Simulation summary

According to HSE06 hybrid DFT, interstitial H near the interface of SiO2 on the polar faces of GaN (0.1 Å into the amorphous SiO2 from interface 2, the N face, (000-1), of GaN against SiO2, bonded to 1 N at charge +1, bonded to 1 Si at charge -1) (remark: one site in one model; one charge is only metastable; the H stays a proton, with its electrons on the stack's own atoms; this method missed its lab check; includes rebonding) has a vertical charge transition level above the GaN VBM (charge 0 → +1) of 1.58 eV, a Franck-Condon relaxation energy in charge state +1 after the vertical transition from 0 of 2.46 eV and a mass-weighted displacement ΔQ between charge states +1 and 0 of 8.3 amu^½ Å.

According to HSE06 hybrid DFT, an N vacancy near the interface of pseudomorphic Al0.25Ga0.75N on GaN(0001) (6.2 Å into the GaN from interface 2, the N face, (000-1), of GaN against Al0.25Ga0.75N, at a site bonded to 4 Ga) (remark: one site in one model; this method missed its lab check) has a vertical charge transition level above the GaN VBM (charge +1 → 0) of 3.70 eV, a Franck-Condon relaxation energy in charge state 0 after the vertical transition from +1 of 0.60 eV, a vertical charge transition level above the GaN VBM (charge 0 → +1) of 2.29 eV, a Franck-Condon relaxation energy in charge state +1 after the vertical transition from 0 of 0.81 eV and a mass-weighted displacement ΔQ between charge states +1 and 0 of 3.2 amu^½ Å.

At the HSE06 hybrid DFT level, N vacancy close to the GaN(0001)/Al2O3 interface (6.1 Å into the GaN from interface 2 (N-face (000-1) GaN against Al2O3), site bonded to 4 Ga) (remark: one site in one model; a metastable level; not converged with the cell's size; this method missed its lab check) shows a vertical charge transition level above the GaN VBM (charge +3 → +2) of 1.78 eV, a Franck-Condon relaxation energy in charge state +2 after the vertical transition from +3 of 0.98 eV, a vertical charge transition level above the GaN VBM (charge +2 → +3) of -0.12 eV, a Franck-Condon relaxation energy in charge state +3 after the vertical transition from +2 of 0.92 eV and a mass-weighted displacement ΔQ between charge states +3 and +2 of 3.9 amu^½ Å.

At the HSE06 hybrid DFT level, an N dangling bond (backed by three Ga) near the interface of Al2SiO5 on GaN(0001) (N-face GaN(000-1)/Al2SiO5, interface no. 2, 1.2 Å on the GaN side) (remark: one site in one model; this method failed its lab check on Si and SiC; includes rebonding) shows a vertical charge transition level above the GaN VBM (charge +1 → 0) of 1.98 eV, a Franck-Condon relaxation energy in charge state 0 after the vertical transition from +1 of 1.17 eV and a mass-weighted displacement ΔQ between charge states +1 and 0 of 7.5 amu^½ Å.

According to HSE06 hybrid DFT, an N vacancy near the Si3N4/polar-GaN interfaces (3.9 Å into the GaN from interface 1 (Ga-face (0001) GaN against Si3N4), site bonded to 4 Ga) (remark: one site in one model; this method missed its lab check; includes rebonding) has a vertical charge transition level above the GaN VBM (charge 0 → -1) of 3.82 eV, a Franck-Condon relaxation energy in charge state -1 after the vertical transition from 0 of 0.72 eV, a vertical charge transition level above the GaN VBM (charge -1 → 0) of 2.32 eV, a Franck-Condon relaxation energy in charge state 0 after the vertical transition from -1 of 0.78 eV and a mass-weighted displacement ΔQ between charge states 0 and -1 of 3.9 amu^½ Å.